crystal	space group	case	functional	work function [eV]
MgZrPdCu	F-43m	(110) surface, 6.8 Å film	mBEEF	3.80
hexagonal osmium boride (Os$_{2}$B$_{3}$)	P6$_{3}$/mmc	(10$\bar{1}$0) surface, 7.6 Å film	r²SCAN+SOC	5.20
trigonal La$_{3}$Te$_{2}$S	P$\bar{3}$m1	(11$\bar{2}$0) surface, 8.6 Å film	DFT-PBEsol	2.79
tetragonal MoRu$_{2}$Al intermetallic	P4/mmm	(110) surface, 6.3 Å film	DFT (r2SCAN)	4.80
tetragonal TiTaNbRu$_{3}$ intermetallic	P4mm	(110) surface, 6.5 Å film	DFT-PBEsol	4.61
hexagonal HfNiGa intermetallic	P$\bar{6}$2m	(10$\bar{1}$0) surface, 17.6 Å film	DFT-PBEsol	4.07
rhombohedral Ti$_{2}$TaMo$_{2}$ intermetallic	R$\bar{3}$m	(0001) surface, 9.2 Å film	hybrid DFT (HSE06)	3.49
tetragonal Ir$_{5}$CuAl$_{4}$ intermetallic	P4/mmm	(110) surface, 8.4 Å film	DFT (LDA)	5.19